Simulation summary

compound  system  method  remark  result
the reaction CH3CH2NHCH3* → CH3CHNHCH3* + H* on Ru(10-15)  -  harmonic transition-state theory on r²SCAN+rVV10//rev-vdW-DF2  the same calculation in rev-vdW-DF2 missed its lab check on barriers  base-10 logarithm of the forward reaction rate constant in s⁻¹ at 200 °C 8.7; base-10 logarithm of the forward reaction rate constant in s⁻¹ at 300 °C 9.4; base-10 logarithm of the forward reaction rate constant in s⁻¹ at 400 °C 9.9; log10 of the reverse reaction rate per site in s⁻¹ at unit coverages and 300 °C 4.7; log10 of the reactive sticking probability at 300 °C 0.0
MoCl5* → MoCl4* + Cl* on Mo(110) precovered with 7.1 CH3/nm²  1.12 nm² surface supercell  harmonic transition-state theory on RPBE//rev-vdW-DF2  the layer rearranges into a higher form than its reference, and a lower one may exist; may be too fast, as any rise to the separated fragments isn't counted; the reactant is unbound in this method, so this means little  base-10 logarithm of the forward reaction rate constant in s⁻¹ at 200 °C 9.5; base-10 logarithm of the forward reaction rate constant in s⁻¹ at 300 °C 10.0; base-10 logarithm of the forward reaction rate constant in s⁻¹ at 400 °C 10.4